Computed values

Formula & Functional & V$_{th}$ [V] & Decimal logarithm of the gate-oxide leakage current density [A/cm²] & Sheet carrier concentration in the channel [10¹²/cm²] & Φ$_{m}$,eff [eV] & Ideal work of adhesion [J/m2] \\
\hline
TiN on 2.1 nm HfO2 and 0.7 nm SiO2, cap plane with 1 Al and 2 Zr, oxygen plane with 3 vacant, contact plane with 4 vacant, second plane with 1 O & PBE & 0.0303 & -4.00 & 10.0 & 4.24 & 8.56 \\